Simulation summary

We ran LDA on perovskite SrTiO3 ((110) film at +3% biaxial strain, space group Cc) (remark: not checked against measurements) and found that its strain energy relative to the unstrained cell is 100.5 meV per formula unit and its avg. in-plane stress (tensile +, compressive −) is 8.7 GPa.
We ran RPBE-D3//r2SCAN+rVV10 on Si(100)-(2×1) with one OH and one H on each dimer (OH all on the same side of the row) and adsorbed NH3 (molecularly adsorbed at 0.85 per nm²) (remark: not checked against measurements) and found that its E_ads (negative for stable adsorption) is -0.66 eV.